{"compound": "Ti2NbCo2Al3", "space_group": "Pmm2", "system": "neutral Nb-on-Al antisite (next to 4 Al, 2 Nb and 6 Ti), 32-atom cell", "method": "r²SCAN+rVV10", "density of states N(E) averaged over approximately E_F ± 0.4 eV [states/eV per atom]": 0.706, "spin polarization near the Fermi level [%]": 13.38, "net spin magnetic moment per cell [Bohr magnetons]": 5.785, "maximum site-projected spin moment [Bohr magnetons]": 1.213}
{"compound": "trigonal titanium tantalum aluminum carbide (Ti₂TaAlC₂)", "space_group": "P3̄m1", "method": "SOGGA11", "density of states N(E) averaged over approximately E_F ± 0.4 eV [states/eV per atom]": 0.349}
{"compound": "tetragonal calcium manganese antimonide (CaMnSb₂)", "space_group": "P4/nmm", "system": "neutral vacancy on the Sb sublattice (V_Sb) (8-fold site), 32-atom cell", "method": "DFT-r2SCAN", "remark": "not the ground state", "density of states N(E) averaged over approximately E_F ± 0.4 eV [states/eV per atom]": 0.518, "spin polarization near the Fermi level [%]": -20.48, "net spin magnetic moment per cell [Bohr magnetons]": 36.73, "maximum site-projected spin moment [Bohr magnetons]": 4.397}
{"compound": "Au9AgIn2", "space_group": "P4/mmm", "system": "Ni substituting for Au (site 2 of 4), 1 in 18", "method": "DFT-PBEsol", "density of states N(E) averaged over approximately E_F ± 0.4 eV [states/eV per atom]": 0.346}
{"compound": "tetragonal Fe₂SSe", "space_group": "P4mm", "method": "r²SCAN+rVV10", "remark": "doubtful", "density of states N(E) averaged over approximately E_F ± 0.4 eV [states/eV per atom]": 0.690}
{"compound": "Ca4Au5Si3", "space_group": "Cm", "system": "Sn substituting for Si (site 3 of 3), 1 in 9", "method": "DFT-r2SCAN", "density of states N(E) averaged over approximately E_F ± 0.4 eV [states/eV per atom]": 0.303}
{"compound": "tetragonal MgPd₄In₃ intermetallic", "space_group": "I4/mmm", "system": "neutral Pd antisite on the Mg site (Pd_Mg), 32-atom cell", "method": "DFT-r2SCAN", "density of states N(E) averaged over approximately E_F ± 0.4 eV [states/eV per atom]": 0.344}
{"compound": "tetragonal manganese silver indium selenide (MnAgIn₂Se₄)", "space_group": "I4̄2m", "system": "neutral Ag antisite on the In site (Ag_In), 32-atom cell", "method": "MS-PBEl", "density of states N(E) averaged over approximately E_F ± 0.4 eV [states/eV per atom]": 0.196, "spin polarization near the Fermi level [%]": -24.04, "net spin magnetic moment per cell [Bohr magnetons]": 19.3, "maximum site-projected spin moment [Bohr magnetons]": 4.364}